Calculated properties

adsorbate-free Y2O3(111) (bixbyite), reaction Y(OCH3)3* + 3 H* (on O) → Y vacancy holding 3 H + Y(OCH3)3(g) at a top Y atom (originally bonded to 5 O), 1.94 nm² supercell
functional: r2SCAN+rVV10
remark: not checked against measurements
etch product desorption energy: 7.55 eV

beta-Ga2O3 (C2/m), Mo on Ga's site, on the Ga site with 4 O neighbours at a mean 1.84 Å, net spin 0 μB at charge +3 and 1 μB at charge +2, in a metastable form at charge +2
functional: HISS
remark: the host also self-traps holes; such values missed their lab check
full width at half maximum of the emission band at 0 K for hole capture at charge +2: 0.55 eV